| Compound | Space group | System | Method | Remark | Result |
|---|---|---|---|---|---|
| YSc4N5 | I4/m | (100) surface, 14.4 Å film | PET-MAD-S 1.6+D3(BJ) (machine-learned potential) | - | surface formation energy 2.11 J m-2 |
| BeZn3Te4 | I-42m | (100) surface, 14.9 Å film | r²SCAN+D3(BJ) | - | VBM depth below vacuum 5.69 eV |
| Sr3TiRuO7 | I4mm | - | DFT-r2SCAN | doubtful | spin polarization ratio near the Fermi energy -68.66 % |
| SrLa₂Ni₉ | R3̄m | neutral strontium antisite on the lanthanum site, simulation box of 36 atoms | DFT-PBEsol | - | electronic DOS in a window of about ±0.4 eV centered on the Fermi energy 0.951 states/eV per atom; spin polarization ratio near the Fermi energy -18.02 %; maximum spin magnetic moment on a single atom 0.264 μB |
| BaCuAs | I4₁md | sulfur replacing arsenic, substituted fraction x = 1/10 | optB88-vdW | - | energy of substitution -0.85 eV |
| In₆AlP₅Sb₂ | P1 | neutral phosphorus interstitial, 28-atom supercell, referenced to the pure elements | DFT-HSE06 | doubtful: it includes the strain energy of another functional's geometry | E_form 2.48 eV |
| 1T-TaS2 | P-3m1 | Y substituting for Ta, 1 in 9 | DFT-PBEsol | doubtful: it includes the strain energy of another functional's geometry | energy of substitution -0.95 eV |
| Sc₂Bi₂Sb₂Te₉ | Cm | - | vdW-DF-cx | doubtful: differences from other cells or methods may come from unequal k-meshes, smearings or other settings | direction-averaged hole mass m_h (harmonic mean) 0.259 m_0 |